Ni₄PtO₆ in Fddd, #70 by r2SCAN+U -> magnetic moment 0.00 μB per atom
NaNiSi2O6 in C2/c by r²SCAN -> magnetic moment 0.00 μB per atom
Zr₅Te₆ in P6₃/mmc, #194 by r2SCAN+rVV10 (remark: the magnetic order is undecided) -> magnetic moment 0.13 μB per atom
YCrWO₆ in Pna2₁, #33 by r²SCAN -> magnetic moment 0.00 μB per atom
Zr5Sb2 in Ibam by r²SCAN -> magnetic moment 0.00 μB per atom
SrLaSbS₄ in Pnma, #62 by r2SCAN+rVV10 -> magnetic moment 0.00 μB per atom
Zr₄NbMoC₂N₂ in Pmma, #51 by r²SCAN -> magnetic moment 0.00 μB per atom
ZrGeTe in P4/nmm, #129 by r²SCAN -> magnetic moment 0.00 μB per atom